rocksaline MgWN₂, (0001)-plane biaxial strain: +1%
functional: DFT-PBEsol
remark: doubtful: two programs disagree under PBEsol
average electron effective mass: 0.45 mₑ

Y₂OsPt₃Si₄ (space group P4̄m2, No. 115), (001)-plane biaxial strain: +2.4%
functional: DFT-r2SCAN
strain perpendicular to the (001) plane: -2.217 %

YCoGe2 (space group Cmcm)
functional: DFT-HSE06
Debye temperature derived from elastic moduli: 345.7 K

C₂H₁₄F₄O₅SeZr (space group P1̄, No. 2)
functional: SevenNet-0+D3(BJ) (machine-learned potential)
volume per atom: 10 Å3/atom